Computed values

AlGaIn4N6 in Cm was studied in DFT-PBEsol, where its electron effective mass equals 0.08 m_0.
Within DFT-PBEsol, MgZnO2 in Cm (-2% biaxial strain in the (001) plane) is found to have an electron effective mass of 0.26 m_0.
Within SCAN, Al2GaInO6 in R3 is found to have an electron effective mass of 0.33 m_0.
Within DFT-PBE, AlCdS2Cl in P2/m (at the lattice parameters of CdScS2Cl) is found to have an electron effective mass of 0.19 m_0.
Si5GeN8 in Pm (-2.4% equibiaxial strain in (100)) was studied in DFT-PBEsol, where its electron effective mass equals 0.87 m_0.
TiHfPb2O6 in Pmm2 was studied in DFT-PBE (remark: doubtful), where its electron effective mass equals 1.18 m_0.
InScN2 in R-3m was studied in DFT-PBE, where its electron effective mass equals 0.72 m_0.
W3MoTe8 in P-6m2 (-1.2% uniaxial strain along [11-20]) was studied in DFT-PBE (remark: doubtful), where its electron effective mass equals 0.49 m_0.
Within DFT-PBE, ZnCdTe2 in P3m1 (-1% equibiaxial strain in (0001)) is found to have an electron effective mass of 0.07 m_0.
Within DFT (LDA), MoSSe in P-6m2 (-1% uniaxial strain along [11-20]) (remark: doubtful) is found to have an electron effective mass of 0.51 m_0.
Within DFT-PBE, gamma-tellurium dioxide (+2.4% uniaxial strain parallel to [100]) is found to have an electron effective mass of 0.75 m_0.
Within DFT-r2SCAN, NaAgClBr in R3m is found to have an electron effective mass of 0.33 m_0.